Computed values

At the harmonic transition-state theory on RPBE//rev-vdW-DF2 level, hydrogen transfer from adsorbed SiH2 to the Si-terminated (10-11) surface of hexagonal MoSi2 to form adsorbed SiH (remark: no saddle was found on the path) shows a log₁₀ of the forward rate constant kf (s⁻¹) at 200 °C of 13.0, a log₁₀ of the forward rate constant kf (s⁻¹) at 300 °C of 13.1, a log₁₀ of the forward rate constant kf (s⁻¹) at 400 °C of 13.1 and a base-10 logarithm of the per-site reverse rate constant in s⁻¹ at 300 °C and unit coverages of 8.6.
According to HSE06 on r2SCAN geometries, an O atom (neighbours Ga at 1.92 Å (which has 4 O), In at 2.14 Å (4 O), In at 2.17 Å (6 O); 1.97 Å from the defect) at an O vacancy holding one H (charge 0; as H on metal; the missing O was bonded to 1 In and 2 Ga; nearest metals In at 1.7 Å, Ga at 1.8 Å, In at 2.7 Å, Ga at 2.8 Å and Ga at 3.3 Å) in amorphous In-Ga-Zn oxide (In:Ga:Zn = 1:2:1) (remark: not checked against measurements; a learned potential made the glass; it may ionize in a larger cell; this form is never the stable one in HSE06) has an oxygen-17 isotropic hyperfine coupling (HFC) of -71.0 MHz, a smallest-magnitude principal value of the ¹⁷O hyperfine tensor of -54.0 MHz, an intermediate-magnitude principal value of the ¹⁷O hyperfine tensor of -55.0 MHz and a principal ¹⁷O hyperfine coupling constant of largest magnitude of -103 MHz.
At the GGA-PBEsol level, C diffusion in bulk hcp Ru (remark: the same calculation in r2SCAN missed its lab check) shows an excess energy of C on a substitutional site over the most favorable C configuration there of 2.12 eV and an interstitial carbon energy relative to the most stable carbon state there of 0.00 eV.
According to ωB97M-V//ωB97X-D3(BJ), gaseous Ni(OH) (name: hydroxonickel) (remark: not checked against measurements; a ground state's spin is unsure) has an adiabatic electron affinity EA_ad of 0.98 eV and an anion vertical detachment energy of 1.05 eV.